{"formula": "gas-phase NH2⁺ formation via e⁻ + SiF(NH2) → SiF + NH2⁺ + 2e⁻", "xc": "PBE0-D3(BJ)//ωB97X-D3(BJ)", "remark": "not checked against measurements", "thermochemical threshold at 0 K [eV]": 15.60}
{"formula": "electron-attachment-induced fragmentation of vapor-phase C2F4 into C2F3⁻ and neutral F", "case": "parent molecule: tetrafluoroethylene", "xc": "B2GP-PLYP-D3(BJ)//ωB97X-D3(BJ)", "remark": "not checked against measurements", "thermochemical threshold at 0 K [eV]": 3.05}
{"formula": "the gas-phase dissociative electron attachment e⁻ + CoClBr2 → CoClBr + Br⁻", "xc": "CCSD(T)//ωB97X-D3(BJ)", "remark": "not checked against measurements; some of this molecule's thresholds have a large triples correction", "thermochemical threshold at 0 K [eV]": -1.94}
{"formula": "reaction SnCl2Br(g) + e⁻ → SnCl2⁺(g) + Br⁻(g) + e⁻", "xc": "PBE0-D3(BJ)//ωB97X-D3(BJ)", "remark": "not checked against measurements", "thermochemical threshold at 0 K [eV]": 8.03}
{"formula": "gas-phase dissociative ionization e⁻ + ZnEtCl → ZnCl + C2H5⁺ + 2 e⁻", "xc": "ωB97M-V//ωB97X-D3(BJ)", "remark": "not checked against measurements", "thermochemical threshold at 0 K [eV]": 10.95}
{"formula": "gas-phase dissociative electron attachment e⁻ + Rh(hfac)(CO)2 → Rh(CO)2 + hfac⁻", "case": "hfac: hexafluoroacetylacetonato", "xc": "PBE0-D3(BJ)//ωB97X-D3(BJ)", "remark": "not checked against measurements", "thermochemical threshold at 0 K [eV]": 0.35}
{"formula": "electron-impact cracking of ZrCl4(AsH3) gas to ZrCl4⁺ + AsH3 + 2e⁻", "xc": "ωB97M-V//ωB97X-D3(BJ)", "remark": "not checked against measurements", "thermochemical threshold at 0 K [eV]": 11.58}
{"formula": "gas-phase dissociative ionization e⁻ + SiCl3(Me-amd) → SiCl2(Me-amd) + Cl⁺ + 2 e⁻", "case": "Me-amd: N,N'-dimethylacetamidinato", "xc": "PBE0-D3(BJ)//ωB97X-D3(BJ)", "remark": "not checked against measurements", "thermochemical threshold at 0 K [eV]": 17.48}